Calculated properties

r²SCAN+rVV10 shifted to the HSE06 gap run on C8H12N2NiO4S2 (P2_1) finished: photon energy hν at the 1 per micron onset of direct absorption = 5.29 eV, calculated absorption onset relative to the band gap = 0.28 eV, photon energy hν at the 10 per micron onset of direct absorption = 6.24 eV, α at 589 nm (direct transitions only) = 0.00 per μm, theoretical maximum power conversion efficiency of a 0.5 μm thick solar cell from direct absorption = 0.0 %